Compound & Case & Method & Remark & Result \\
\hline
perovskite CaTiO$_3$ with 1 Y_Ti and 1 Nb_Ti substitutions in 8 formula units & most favorable arrangement found, cell and ions relaxed, space group P1, pseudo-cubic axes with a ≤ b ≤ c, monodomain fixed-strain response at 0 K & r2SCAN+rVV10 with PBEsol's Born charges and ε∞ & this method missed its lab check; the cell is polar, so this may be a frozen ferroelectric's response; r2SCAN+rVV10 overestimates undoped CaTiO3's permittivity & mean zero-frequency dielectric permittivity ε(0) 141; total (electronic + ionic) dielectric constant along a 186; static ε$_r$ along b 160; static ε$_r$ along c 77.9 \\
wurtzite aluminium nitride & $\mathrm{Ru_{Al}}$ defect, q = +1, defect density 1×10²⁰ cm⁻³, without phonon-carrier scattering & r2SCAN + T-matrix and Boltzmann transport & this method missed its lab check on dopants that give free carriers; the defect's scattering is probably a little low & average phonon-defect scattering rate at 2 THz due to force-constant changes only 0.44 ns⁻¹; average phonon-defect scattering rate at 3 THz due to force-constant changes only 3.5 ns⁻¹; average phonon-defect scattering rate at 4 THz due to force-constant changes only 38 ns⁻¹; average phonon-defect scattering rate at 6 THz due to force-constant changes only 60 ns⁻¹; average phonon-defect scattering rate at 8 THz due to force-constant changes only 75 ns⁻¹; average phonon-defect scattering rate at 12 THz due to force-constant changes only 49 ns⁻¹ \\
hydroxylated α-cristobalite SiO$_2$(101) (single silanols, 4.9 OH/nm²) & O atom (in C6H17N2OZr; bonded to H and Zr; accepting an H bond from O) of the adsorbed product of the step O-Zr(NEtMe)3* + H2O → O-Zr(NEtMe)2(OH)* + HNEtMe (earlier: Zr(NEtMe)4 binds at O-H and loses NEtMe as HNEtMe), surface concentration Γ = 0.61 nm⁻² & r2SCAN ΔSCF on r2SCAN+rVV10 geometries & its lab check passed, but had no case like this; the product may have lower forms & O 1s core ionization energy (relative to the vacuum level of the surface with no adsorbate, calibrated using one experimental peak) 536.98 eV; XPS chemical shift of O 1s from the substrate component -0.99 eV; initial-state part of BE(O 1s) − BE(substrate O 1s) -0.74 eV; O 1s XPS shift due to final-state effects, measured from the substrate's own peak -0.25 eV \\
gas-phase dissociative electron attachment e⁻ + AlH2(hmds) → AlH(hmds) + H⁻ & hmds: bis(trimethylsilyl)amido & PBE0-D3(BJ)//ωB97X-D3(BJ) & not checked against measurements & thermochemical threshold at 0 K 2.81 eV \\
the bcc W(110) / 3.5 Si atoms per nm² / bcc W(110) junction & listed from the bottom up, close-packed rows parallel & RPBE & the same calculation in r2SCAN missed its lab check; an idealized interface; the parted faces rebuild & smallest work of separation among the possible fracture planes 5.28 J/m2 \\
Mo self-diffusion along the coincidence interface of Mo(110) with Ru(0001) & 15:16 coincidence cell, rotation angle 24.7°, Ru strained by 3% and 0.9% & DFT-PBEsol & the same calculation in r2SCAN missed its lab check; an idealized interface; metastable, as the host can rebuild around the defect; may depend on the cell's width & change in diffusion activation energy from bulk to boundary (direction of lowest activation energy) -1.04 eV \\
amorphous indium zinc oxide with an atomic In:Zn ratio of 1:1 & In atom (bonded to 5 O; 3.50 Å from the defect) at interstitial H (charge -1; as H on metal; nearest metals In at 1.8 Å, Zn at 1.9 Å, In at 2.5 Å, In at 2.8 Å and Zn at 2.8 Å) & LAK on r2SCAN geometries & such values missed their lab check, which had only other elements; a learned potential made the glass; usually not the lowest form at this charge & ¹¹⁵In nuclear quadrupole coupling constant (C_Q) -269 MHz \\
a-Si$_3$N$_4$ with 4.3 NH$_2$/nm² and 4.3 NH/nm² & reaction nPrCOOH → C4H7O2* + H* (by O-H scission, opening one of the surface's Si-N bonds; nPrCOOH = butanoic acid), A = 1.16 nm² per cell & HSE06-D3(BJ)//r2SCAN+rVV10 & not checked against measurements; its edge-sharing tetrahedra may be unusually reactive; one patch of a glass that a learned potential made; the slab has a lower form & ΔE, separated reactants → adsorbed products -1.12 eV \\
bare C54-TiSi2(001) & reaction Hacac → C5H7O2* + H* (by C-H scission, with further changes of bonds; Hacac = acetylacetone (enol)), 1.57 nm² cell & rev-vdW-DF2//r2SCAN+rVV10 & not checked against measurements; other bonds change too; the slab has a lower form & ΔE, separated reactants → adsorbed products -1.03 eV \\
Ca and Ti co-doped wurtzite GaN (8.33% and 8.33% of cation sites, respectively) & zero stress, single Ga$_{40}$Ca$_4$Ti$_4$N$_{48}$ SQS, monodomain state & r2SCAN+rVV10 & - & clamped-ion e33 -0.88 C/m²; internal-relaxation part of the piezoelectric stress coefficient e33 2.03 C/m²; clamped-ion C33 408 GPa \\
amorphous TiO$_2$ surface with an OH density of 4.1 nm⁻² & tetrakis(dimethylamido)hafnium adsorbed, A = 1.46 nm² per cell & r2SCAN+rVV10 & one patch of a glass that a learned potential made & shortest Hf–O distance between the molecule and the surface (Hf in the molecule, O in the surface) 2.23 Å; shortest N–Ti distance between the molecule and the surface (N in the molecule, Ti in the surface) 2.18 Å; percentage elongation of the most stretched Hf-N bond of the adsorbate 9 %; sum of the Bader net atomic charges over the adsorbed molecule 0.35 e \\
N_O defect in a-Ga-Zn-O (Ga/Zn = 1/2) & O site, d(Ga–O) = 1.83, 1.85 Å and d(Zn–O) = 1.99 Å in the defect-free cell & DD-PBE0 & a learned potential made the glass; not checked against measurements, and a related check on crystals missed; a single hole may be bound too weakly; one site in one model & (0/+) level's depth below the conduction band minimum 2.09 eV; (−/0) level's depth below the conduction band minimum 2.03 eV; (0/+) level relative to the valence band maximum 1.88 eV; (−/0) level relative to the valence band maximum 1.94 eV \\
Cu$_2$O(100) surface bearing 5.6 bridging OH groups per nm², representing the native oxide of copper & reaction AcOH → OAc* + H* (by O-H scission; AcOH = acetic acid), in-plane cell area 1.43 nm², pressure of the gas 10 Pa & transition-state theory on optB88-vdW//r2SCAN+rVV10 & r2SCAN+rVV10 missed its lab check on sticking probabilities; the product can fall back, so it assumes a further step that takes 1 s; with estimated vibrations & log10 of the net rate per site in s⁻¹ at 150 °C, for this reaction in the absence of competing ones -7.8; log10 of the net rate per site in s⁻¹ at 250 °C, for this reaction in the absence of competing ones -8.9; log10 of the net rate per site in s⁻¹ at 350 °C, for this reaction in the absence of competing ones -9.7; log10 of the net rate per site in s⁻¹ at 450 °C, for this reaction in the absence of competing ones -10.3 \\
bare Ru(0001) & RuO4 adsorbed on a full inhibitor layer of butylamine (bound by BuNH2 → C4H10N* + ½ H2; 2.5 per nm²), 1.57 nm² cell & transition-state theory on r2SCAN+rVV10 & not checked against measurements; with estimated vibrations & activation energy of non-dissociative desorption at 250 °C (Arrhenius) 5.29 eV; lg(A/s⁻¹) for desorption of the undissociated molecule, T = 250 °C 17.7; log10 of the rate coefficient for molecular desorption in s⁻¹ at 150 °C -45.3; log10 of the rate coefficient for molecular desorption in s⁻¹ at 250 °C -33.3; log10 of the rate coefficient for molecular desorption in s⁻¹ at 350 °C -25.1 \\
H-covered Mo(110) at a coverage of 14.3 H atoms/nm², starting from the clean surface & surface area of 0.84 nm² per cell & r2SCAN+rVV10 & - & total number of ruptured back bonds in the cell 0.0 \\
bare Si(100) in the p(2×2) buckled-dimer reconstruction & O atom (bonded to C, and to Si of the surface; O-C 1.31 Å, O-surface Si 1.83 Å) of intact adsorbed Cr(CO)6, surface concentration Γ = 0.85 nm⁻² & PBEsol ΔSCF on r2SCAN+rVV10 geometries & not checked against measurements; less sure, as electrons probably drifted into a level that the hole pulls down & ΔBE(O 1s) vs. O bonded to C in Cr(CO)$_6$(g) -2.58 eV \\
alpha-aluminium oxide & $\mathrm{V_{Al}}$–$\mathrm{C_{Al}}$ center, charge +1, spin 3/2, about C1 symmetry, nucleus: O with 4 Al at 1.86 to 2.04 Å, 6.26 Å from the atom with the most spin & DD-PBE0 on HSE06 geometries & a state with opposed spins is lower; the ground state is unsure & a$_{iso}$(¹⁷O) -10.2 MHz; ¹⁷O anisotropic hfi parameter (A∥ − a)/2 -7.32 MHz; ¹⁷O C$_Q$ 3.14 MHz; site spin magnetisation (Voronoi-cell integration) 0.123 electrons \\
Ta in place of Hf paired with N in place of O at the 180° domain wall on (010) in polar orthorhombic (Pca21) Hf0.5Zr0.5O2 & with the tetragonal pattern reversed and the polar layers in register, which is locally Pbca, cations ordered in planes that alternate along c, charge 0, defect at (0, 0, 0) and (0.25, -0.25, -0.25) of the non-polar parent's cell, 3-fold O site, one defect per 53 Å² of wall & r2SCAN+rVV10 & - & minimum bond length at Ta in the minimum-energy configuration at the domain wall 1.92 Å; net atomic charge of Ta from Bader analysis, most stable site at the DW 2.92 e; minimum bond length at N in the minimum-energy configuration at the domain wall 1.92 Å; net atomic charge of N from Bader analysis, most stable site at the DW -1.59 e; shortest Ta bond length in the preferred domain 1.92 Å; Bader charge of Ta in its preferred domain 2.92 e \\
the gas-phase ion-pair formation e⁻ + ZrFCl2 → ZrFCl⁺ + Cl⁻ + e⁻ & - & CCSD(T)//ωB97X-D3(BJ) & not checked against measurements & thermochemical threshold at 0 K 9.07 eV \\
rutile TiO2 with 2 Al for Ti and 1 O vacancy in 8 formula units & lowest arrangement found, (101) film clamped to the lattice of RuO2, space group P1, the ideal rutile cell's axes, single domain at 0 K and fixed strain & DFT (LDA) & the same calculation in r2SCAN+rVV10 missed its lab check; r2SCAN+rVV10 missed a lab check of how strain shifts anatase's soft mode; undoped rutile TiO2 comes out much too soft & polarisation response to a 1 MV/cm field normal to the film, in the more polarisable sense 5.18 μC cm⁻²; dielectric energy storage density under 1 MV/cm perpendicular to the film for the softer field sign 2.58 J/cm³ \\
gaseous Ir(CO)3 & name: tricarbonyliridium & ωB97M-V//ωB97X-D3(BJ) & not checked against measurements & VIE 7.88 eV; IE_ad 7.53 eV; E(neutral) − E(anion) with both at the neutral equilibrium geometry 1.81 eV; electron affinity (adiabatic) 2.43 eV; vertical detachment energy (VDE) of the anion 3.16 eV \\
H$_2$SO$_4$-assisted hydrolysis of the Si–N bond in the silicon nitride cluster model Si(NH$_2$)$_3$-N(SiH$_3$)$_2$ in aqueous solution & reactants plus 3 explicit H2O, preformed etchant complex conc. 1 M, associative mechanism & r2SCAN-D4/SMD//B3LYP-D4 & this method missed its lab check & Gibbs free energy of the reactant complex relative to the separated reactants at 25 °C -26.3 kJ mol⁻¹; ΔG‡(TS1) vs. separated reactants (Si–O formation, 25 °C) -13.8 kJ mol⁻¹; free-energy difference at 25 °C (first intermediate, an adduct, minus separated reactants) -41.2 kJ mol⁻¹; G(INT2, adduct) − G(separated reactants) at 25 °C -94.0 kJ mol⁻¹; Gibbs free energy change at 25 °C from the isolated reactants to the third transition state (transfer of hydrogen) -47.8 kJ mol⁻¹; G(INT3, adduct) − G(separated reactants) at 25 °C -45.2 kJ mol⁻¹ \\
O vacancy in TiN(001)/a-Al$_2$O$_3$/TiN(001) & interface #2, 2.0 Å from the electrode's outermost atomic layer, first shell of 2 Al and 1 Ti, 8.6×10¹³/cm² & LAK & one site in one model & defect-to-electrode electron transfer (Bader charge analysis) 0.38 \\
H$_2$_ad on the Si termination of tetragonal MoSi$_2$(112) already bearing F adatoms at an areal density of 16.9 nm⁻² & in-plane cell area 1.24 nm² & RPBE//rev-vdW-DF2 & the same calculation in rev-vdW-DF2 missed its lab check on clean surfaces; the surface itself rearranges; may include a further rebuilding of the surface & energy of adsorption (negative = exothermic) 0.02 eV; change in adsorbate binding energy from the clean surface (positive = weakened, negative = strengthened) 0.00 eV \\